Computed values

Within DFT (r2SCAN), HT-TiPtGe is found to have an imaginary part of the interband dielectric function at 3 eV of 14 and an imaginary part of the interband dielectric function at 5 eV of 11.
Within DFT (r2SCAN), Y$_3$Ir$_2$AuZn$_3$ (space group P$\bar{6}$2m, hexagonal) is found to have an imaginary part of the interband dielectric function at 0.5 eV of 81, an imaginary part of the interband dielectric function at 0.75 eV of 64, an imaginary part of the interband dielectric function at 1 eV of 42, an imaginary part of the interband dielectric function at 1.25 eV of 35, an imaginary part of the interband dielectric function at 1.5 eV of 31 and an imaginary part of the interband dielectric function at 2 eV of 14.